Computed values

Ga2Al2N2PSb (Amm2); HSE (remark: doubtful: it includes the strain energy of another functional's geometry); enthalpy of mixing ΔH_mix from the Amm2 end members Ga4N2PSb and Al4N2PSb 7.135 meV/atom